Computed values

r2SCAN ΔSCF on r2SCAN+rVV10 geometries predicts that a C atom (in C2H6Ga; bonded to 3 H and Ga; one of 2 alike) of reacted GaMe3 (split into C2H6ClGa (with Cl from the slab, with no bond to the surface) and CH3 (on Si)) on Si(100)-(2×1), with one Cl on each dimer atom (coverage 0.85 per nm²) (remark: not checked against measurements; other products may be lower) has a C 1s core-level shift (CLS) referenced to C with 3 H and one Ga as bonded neighbors in the free TMGa molecule of -0.38 eV, an initial-state part of the C 1s shift (relative to C bonded to 3 H and Ga in gaseous GaMe3) of 0.83 eV and a final-state (screening) part of the C 1s shift (relative to C bonded to 3 H and Ga in gaseous GaMe3) of -1.21 eV. PBEsol ΔSCF on r2SCAN+rVV10 geometries gives a C atom (in a molecule with no bond to the surface; bonded to 2 H, O and C) of intact adsorbed SiMe3(OEt) on am-SiO$_2$ with a surface OH concentration of 4.1 per nm² (adsorbed at a surface density of 0.69 × 10¹⁴ per cm²) (remark: not checked against measurements; one small patch, and a learned potential made the glass; the surface is metastable, as it has a lower form) a core-level C 1s binding-energy shift (relative to C bonded to 2 H, O and C in gaseous SiMe3(OEt)) of -0.10 eV. PBEsol ΔSCF on r2SCAN+rVV10 geometries predicts that a C atom (bonded to 3 H and C) of intact adsorbed EtI on Ru(0001), with a quarter layer of O in hcp hollows (2×2) (coverage 0.99 per nm²) (remark: not checked against measurements) has a core-level C 1s binding-energy shift (relative to C bonded to 3 H and C in gaseous EtI, after adding the adsorbate-free surface's work function) of -1.10 eV. r2SCAN ΔSCF on r2SCAN+rVV10 geometries predicts that a C atom (in C2H6In; bonded to 3 H and In; one of 2 alike) of reacted InMe3 (split into C2H6In (on F) and CH3 (on Al)) on amorphous Al$_2$O$_3$ with 7.2 F atoms/nm² (adsorbed at a surface density of 0.90 × 10¹⁴ per cm²) (remark: not checked against measurements; one small patch, and a learned potential made the glass; the surface is metastable, as it has a lower form; other products may be lower) has a C 1s binding energy shift with respect to C bound to 3 H and one In in gaseous trimethylindium of 1.66 eV, an initial-state part of the C 1s shift (relative to C bonded to 3 H and In in gaseous InMe3) of 2.22 eV and a final-state (screening) part of the C 1s shift (relative to C bonded to 3 H and In in gaseous InMe3) of -0.56 eV. r2SCAN ΔSCF on r2SCAN+rVV10 geometries gives a C atom (bonded to N and 3 C; one of 2 alike) of intact adsorbed SiH2(NHtBu)2 on hydroxylated m-HfO$_2$($\bar{1}$11) with terminal and bridging OH coverages of 2.3 and 2.3 nm⁻² (adsorbed at a surface density of 0.76 × 10¹⁴ per cm²) (remark: not checked against measurements) a core-level C 1s binding-energy shift (relative to C bonded to N and 3 C in gaseous SiH2(NHtBu)2) of -0.70 eV, an initial-state part of the C 1s shift (relative to C bonded to N and 3 C in gaseous SiH2(NHtBu)2) of 0.41 eV and a final-state (screening) part of the C 1s shift (relative to C bonded to N and 3 C in gaseous SiH2(NHtBu)2) of -1.11 eV.